Computed values

At the DFT-r2SCAN level, Ti8Mn2Co3Rh3 [I4/mmm] shows a DOS near E_F (about ±0.4 eV) of 0.573 states/eV per atom, a spin polarization ratio near the Fermi energy of 37.04 % and a largest on-site spin moment of 1.471 Bohr magnetons.